Simulation summary

- Nb3WMo2 (space group Cmmm): HSE density of states within about 0.2 eV of the Fermi energy 0.551 states/eV per atom
- Sr4Mg5La (space group P4/mmm), (101) facet, 12.0 Å film: r²SCAN density of states within about 0.2 eV of the Fermi energy 1.022 states/eV per atom
- Ti2Ni2GeSi (space group Pmc2_1), (010) facet, 21.1 Å film: vdW-DF-cx density of states within about 0.2 eV of the Fermi energy 0.541 states/eV per atom
- SnAs, (100) thin film, about 8 Å thick, with Pb for the outermost Sn: r²SCAN (remark: doubtful) density of states within about 0.2 eV of the Fermi energy 0.241 states/eV per atom
- CaNiSi2 (space group Cmcm), (001) facet, 3.9 Å film: GGA-PBEsol density of states within about 0.2 eV of the Fermi energy 0.670 states/eV per atom
- Au2In6Sn (space group P-3m1), (10-10) facet, 4.0 Å film: GGA-PBEsol (remark: doubtful) density of states within about 0.2 eV of the Fermi energy 0.551 states/eV per atom
- monoclinic VTe2: DFT-LDA density of states within about 0.2 eV of the Fermi energy 0.697 states/eV per atom, near-EF spin polarization -1.79 %, maximum local spin moment 0.581 Bohr magnetons
- Y4PdZn2Al (space group R-3m), (10-10) surface, 7.2 Å film: GGA-PBEsol density of states within about 0.2 eV of the Fermi energy 0.914 states/eV per atom
- In3SbTe2 (space group Immm): r2SCAN+SOC density of states within about 0.2 eV of the Fermi energy 0.283 states/eV per atom
- Sc4IrCoNi2 (space group R-3m), (11-20) facet, 4.4 Å film: GGA-PBEsol density of states within about 0.2 eV of the Fermi energy 0.765 states/eV per atom
- Y5HfP6 (space group C2/m), (010) facet, 17.6 Å film: TM density of states within about 0.2 eV of the Fermi energy 0.191 states/eV per atom
- Hf2TaS3Te3 (space group Cm), atomically thin sheet, 1 layer: rVV10 density of states within about 0.2 eV of the Fermi energy 0.470 states/eV per atom
- SrRhSn (space group P4/nmm): WC density of states within about 0.2 eV of the Fermi energy 0.827 states/eV per atom
- BaAuO2 (space group P6_3/mmc): r2SCAN+D3(BJ) (remark: doubtful: a missing or small moment may come from starting with too little spin, or none) density of states within about 0.2 eV of the Fermi energy 1.580 states/eV per atom
- Mg2Si (space group P-62m), (10-10) facet, 12.2 Å film: r²SCAN density of states within about 0.2 eV of the Fermi energy 0.219 states/eV per atom
- Ta8Co (space group I4/mmm): N12 density of states within about 0.2 eV of the Fermi energy 0.999 states/eV per atom
- CaLa2As2 (space group P4/mbm), (100) surface, 4.0 Å film: r²SCAN density of states within about 0.2 eV of the Fermi energy 1.330 states/eV per atom
- CoAu2CuSn4 (space group P3m1): r2SCAN+rVV10 density of states within about 0.2 eV of the Fermi energy 0.406 states/eV per atom
- Mg2Pd4Sn3, (001) film, about 9 Å thick ({0001} on the underlying hexagonal axes), with Pb for the outermost Sn: MVS density of states within about 0.2 eV of the Fermi energy 0.389 states/eV per atom
- SnAu (space group Pm-3m): PBEsol+D3(BJ) density of states within about 0.2 eV of the Fermi energy 0.415 states/eV per atom, average vF 12.97 10⁵ m/s
- GeSeTe (space group P3m1), atomically thin sheet, 1 layer: HSE06+D3(BJ) density of states within about 0.2 eV of the Fermi energy 0.336 states/eV per atom
- VNi2Ga (space group I4/mmm), (100) facet, 3.9 Å film: r²SCAN density of states within about 0.2 eV of the Fermi energy 0.749 states/eV per atom
- ScMnRh2 (space group Fm-3m), (110) facet, 6.5 Å film: r²SCAN density of states within about 0.2 eV of the Fermi energy 0.600 states/eV per atom, near-EF spin polarization -13.14 %, maximum local spin moment 4.268 Bohr magnetons
- Ni2Si (space group Pmmn), (010) facet, 9.4 Å film: HSE density of states within about 0.2 eV of the Fermi energy 0.370 states/eV per atom